crystal	space group	system	method	remark	result
β-Ga2O3	-	H_i–V_Ga center, on the Ga site with 4 O neighbours at a mean 1.84 Å, net spin 2 μB at charge +2 and 1 μB at charge +1	HISS	the same atoms are lower as another defect; the carrier changes its orbital on the way; one vibration describes it poorly; the host also self-traps holes; such barriers missed their lab check, and real ones can be far lower	Marcus capture barrier (hole capture at charge +1) 0.04 eV
4H-SiC	P63mc	As on Si's site next to Cl on C's site, on the hexagonal site of C and the hexagonal site of Si, net spin 0 μB at charge +2 and 1 μB at charge +1, in a metastable form at charge +2	DD-r2SCAN	depends on the cell's size; such barriers missed their lab check, and real ones can be far lower	Marcus capture barrier (hole capture at charge +1) 1.29 eV
α-Al2O3	R-3c	V_O–Y_Al center, net spin 0 μB at charge +2 and 1 μB at charge +1, in a metastable form at charge +1	DD-r2SCAN	such barriers missed their lab check, and real ones can be far lower	Marcus capture barrier (electron capture at charge +2) 2.44 eV; classical capture barrier from the configuration-coordinate curves (hole capture at charge +1) 1.87 eV; Marcus capture barrier (hole capture at charge +1) 1.68 eV
HfZrO4	Pc	interstitial O, net spin 0 μB at charge +2 and 1 μB at charge +1, in a metastable form at charge +1	HSE06	one charge is never the lowest (negative U); the carrier changes its orbital on the way; the host also self-traps holes; from an extrapolated curve; such barriers missed their lab check, and real ones can be far lower	Marcus capture barrier (hole capture at charge +1) 0.22 eV
beta-N4Si3	-	Ti_Si–C_Si center, net spin 0 μB at charge 0 and 1 μB at charge -1, in a metastable form at charge 0	r2SCAN	such barriers missed their lab check, and real ones can be far lower	Marcus capture barrier (electron capture at charge 0) 1.14 eV; classical capture barrier from the configuration-coordinate curves (hole capture at charge -1) 1.92 eV; Marcus capture barrier (hole capture at charge -1) 1.92 eV
cubic Y2O3	Ia-3	Zn on Y's site, on the Y site with 6 O neighbours at a mean 2.28 Å, net spin 3 μB at charge +2 and 2 μB at charge +1, in a metastable form at charge +1	DD-r2SCAN	the same atoms are lower as another defect; the spin is unsure; the carrier changes its orbital on the way; the host also self-traps holes; such barriers missed their lab check, and real ones can be far lower	Marcus capture barrier (hole capture at charge +1) 0.00 eV